| formula | case | functional | remark | isotropic ¹⁷⁷Hf hyperfine coupling a [MHz] | axial ¹⁷⁷Hf hyperfine coupling b (A∥ = a + 2b) [MHz] |
|---|---|---|---|---|---|
| ferroelectric orthorhombic HfO2 | pair made of a magnesium-for-hafnium substitution and a lanthanum-for-hafnium substitution, charge 0, spin 1/2, about C1 symmetry, nucleus: Hf with 7 O at 2.02 to 2.25 Å, 4.59 Å from the atom with the most spin | hybrid DFT (HSE06) | the electron may be partly the host's own; the isotropic part lacks core polarization | 4.73 | 1.32 |